Computed values

Formula	Symmetry	Case	Theory	Remark	Result
Ca5Cu2In	Fmmm	neutral In-on-Ca antisite (14-fold site), 32-atom cell, from the pure elements	DFT-HSE06	doubtful: it includes the strain energy of another functional's geometry	defect formation energy -0.4 eV
ThCr2Si2-type BaRh₂As₂(101) surface	-	11.5 Å film	DFT-PBEsol	-	work function 4.1 eV